Task: estimate the WC result for C$_2$Nb$_2$TaW (P3m1, trigonal).
Answer: calculated band gap 0.0 eV

Q: What does OFR2 give for Ag4BC (P4/mmm)?
A: The calculated band gap is 0.0 eV.

Q: What does DFT-HSE06 give for Mg8SnGe3 (Pm-3m)?
A: The calculated band gap is 0.2 eV.

Task: estimate the TASK result for AlAs$_3$Ga$_5$P$_3$ (P3m1, trigonal).
Answer: calculated band gap 1.9 eV